Computed values

amorphous HfO2 with 6.7 OH per nm², reaction O-H* + SiMe2(nOct)(NMe2) → O-SiMe2(nOct)* + HNMe2 (SiMe2(nOct)(NMe2) = (dimethylamino)dimethyl(octyl)silane), 2.39 nm² cell, gas at 10 Pa; transition-state theory on optB88-vdW//r²SCAN+rVV10 (remark: r2SCAN+rVV10 missed its lab check on sticking probabilities; a lower path may exist; includes a rearrangement of the surface; one patch of a glass that a learned potential made); Arrhenius activation energy at 250 °C, relative to the adsorbed state: 1.63 eV; log10 of the forward rate constant from the adsorbed state (s⁻¹) at 250 °C: -5.6
bare TiN(100), reaction C12H28NSi* + H2 → SiMe2(nOct)(NMe2) + H* at a full inhibitor layer of (dimethylamino)dimethyl(octyl)silane (bound by SiMe2(nOct)(NMe2) → SiC12H28N* + ½ H2; 1.1 per nm²), 1.78 nm² cell; r²SCAN+rVV10 (remark: crowded by its periodic images; the reference surface relaxed to a lower form); atoms-in-molecules (AIM) charge of the reacting C atom at the transition state: -0.04 e; atoms-in-molecules (AIM) charge of the reacting N atom at the transition state: -1.47 e